Calculated properties

Within DFT (PBEsol), a 4-atom Au cluster on bare InP(110) (lowest form found, unreacted with the surface) (remark: the same calculation in r2SCAN+rVV10 missed its lab check; rests on an intact structure that is metastable against reacting with the surface; the flat form isn't level) is found to have an E_form per atom (vs. bulk metal) of 0.55 eV, an average binding energy per atom of the supported cluster, free-atom reference (positive = bound) of 3.18 eV and a splitting energy into 2-atom + 2-atom adsorbed clusters of 0.04 eV. a cluster of 4 Ru atoms on Si(111) with each top Si atom bonded to one CH3 (lowest-energy isomer identified, without surface reaction) was studied in r²SCAN+rVV10 (remark: this method missed its lab check; may include a change of the surface itself; an atom lies within the surface; the lowest form lies wholly beneath the top layer; the flat form isn't level), where its E_form per atom (vs. bulk metal) equals 0.82 eV, its average binding energy per atom of the supported cluster, free-atom reference (positive = bound) equals 5.85 eV and its splitting energy into 2-atom + 2-atom adsorbed clusters equals 2.54 eV. Within rev-vdW-DF2, a 2-atom Re cluster on monolayer MoTe2 (lowest form found, unreacted with the surface) (remark: the same calculation in r2SCAN+rVV10 missed its lab check; rests on an intact structure that is metastable against reacting with the surface) is found to have an E_form per atom (vs. bulk metal) of 4.91 eV and an average binding energy per atom of the supported cluster, free-atom reference (positive = bound) of 3.17 eV. a 2-atom Ru cluster on hydroxylated monoclinic HfO2(-111), with 2.3 terminal OH and 2.3 bridging OH per nm² (lowest-energy isomer identified, without surface reaction) was studied in r²SCAN+rVV10 (remark: this method missed its lab check; rests on an intact structure that is metastable against reacting with the surface), where its E_form per atom (vs. bulk metal) equals 3.65 eV and its average binding energy per atom of the supported cluster, free-atom reference (positive = bound) equals 3.02 eV. a 5-atom Pd cluster on β-Si3N4(10-10) with 4.5 NH2 and 4.5 NH per nm² (lowest form found, unreacted with the surface) was studied in r²SCAN+rVV10 (remark: this method missed its lab check; this method wrongly makes the bulk metal magnetic), where its E_form per atom (vs. bulk metal) equals 1.64 eV.